{"compound": "CaIn2N2", "space_group": "P63/mmc", "method": "r2SCAN", "theoretical minimum direct band gap [eV]": 0.84}
{"compound": "LiAgBr2", "space_group": "I-42d", "method": "r2SCAN+rVV10", "theoretical minimum direct band gap [eV]": 2.83}